Formula & Space group & Case & Method & Result \\
\hline
Fe$_3$CrMn$_2$O$_8$ & R$\bar{3}$m & - & PBE+U & unit-cell parameter a 6.086 Å; c lattice constant 14.96 Å \\
AlB5N6 & R32 & +2% biaxial strain in the (0001) plane, other dimensions held & GFN1-xTB (tight binding) & electron effective mass 1.29 m_0 \\
NiPt$_2$CoSi$_2$ & R3m & under 10 GPa & rev-vdW-DF2 & density of states within about 0.2 eV of the Fermi energy 0.322 states/eV per atom \\
V$_2$TiWO$_8$ & P2/m & uniaxially strained by +1.5% along [001] & MACE-MPA-0 (machine-learned potential) & E$_{strained}$ − E$_{unstrained}$ 0.974 meV/atom; axial stress under uniaxial loading (tensile positive) 1.896 GPa \\
NbTaLi$_2$O$_6$ & R3 & - & PBE & calculated energy band gap 3.52 eV \\
TaNbO5 & Pm & +2.4% biaxial strain in the (001) plane & GW (G0W0@PBE) & calculated energy band gap 2.54 eV \\
InGaPAs & R3m & +0.5% biaxial strain in the (0001) plane & PET-OMat-S (machine-learned potential) & frequency of the lowest Γ-point optical mode (negative values denote imaginary frequencies) 52.54 1/cm \\
NiFeCs$_6$O$_5$ & Cm & - & PBE+U & magnetization M 0.15 Bohr magnetons per atom \\